Simulation summary

r²SCAN run on LaMg6In6 [Immm, no. 71] finished: formation enthalpy = -0.3 eV/atom
r2SCAN+U run on Mn2(PO4)Cl [Pna2_1, no. 33] finished: formation enthalpy = -2.3 eV/atom
r2SCAN+rVV10 run on Ce3Br7Cl [P3m1, no. 156] finished: formation enthalpy = -2.1 eV/atom
r²SCAN run on YAl2Sn2 [Cmcm, no. 63] finished: formation enthalpy = -0.3 eV/atom
r²SCAN run on Ba5AuZn4 [P4/mmm, no. 123] finished: formation enthalpy = -0.3 eV/atom
r2SCAN+rVV10 run on Sn4OSe3 [Pmn21] finished: formation enthalpy = -0.6 eV/atom
r²SCAN run on NiRh2Cu [I-4m2] finished: formation enthalpy = 0.1 eV/atom
r²SCAN run on Ca2Au4GaAl3 [P-4m2, no. 115] finished: formation enthalpy = -0.7 eV/atom
r²SCAN run on Tl2Pt5S6 [P2_1/c, no. 14] finished: formation enthalpy = -0.5 eV/atom
r²SCAN run on Sc2Pd5Pt [Pbam, no. 55] finished: formation enthalpy = -0.9 eV/atom
r²SCAN run on Mg3Ni4Al [P4/mmm] finished: formation enthalpy = -0.2 eV/atom
r2SCAN+rVV10 run on La4SiAs2S [P2/m, no. 10] finished: formation enthalpy = -1.7 eV/atom